crystal & symmetry & case & method & remark & calculated electronic band gap [eV] \\
\hline
Mg6RhAg & I4/mmm & (100) surface, 9.1 Å film & r2SCAN+SOC & - & 0.00 \\
ZnLa$_{2}$Ca & P4mm & (110) slab, 12.9 Å film & DFT (r2SCAN) & - & 0.00 \\
Sn$_{4}$Ni$_{2}$Co & C2/m & (001) slab, 15.0 Å film & mBEEF & - & 0.00 \\
BiCdSb & P3m1 & (11-20) slab, 8.5 Å film & hybrid DFT (HSE06) & - & 0.00 \\
InGaNAs & Cm & (010) surface, 9.2 Å film & hybrid DFT (HSE06) & - & 0.31 \\
CaIn2Ir4Ge4 & - & (001) film, about 13 Å thick (on the ordered crystal's own axes), with Sn for the outermost Ge & hybrid DFT (HSE06) & - & 0.00 \\
PtMnSe$_{4}$ & C2/m & two-dimensional (2D) nanosheet, 2 layers & hybrid DFT (HSE06) & not the ground state & 0.00 \\
Zn$_{4}$PtHf$_{5}$ & P4/mmm & (101) slab, 12.9 Å film & DFT (r2SCAN) & - & 0.00 \\